The (Y<sub>Zr</sub> + Cl<sub>O</sub>) complex in baddeleyite (ZrO<sub>2</sub>) (charge +1, spin 1/2, on the O site with 3 Zr at a mean 2.09 Å, about C1 symmetry) was studied in PBEsol on HSE06 geometries (remark: this charge is never the stable one), where its net spin on all the Cl atoms equals 0.17 electrons, its net spin on all the O atoms equals 0.84 electrons, its net spin on all the Y atoms equals 0.00 electrons and its net spin on all the Zr atoms equals -0.01 electrons.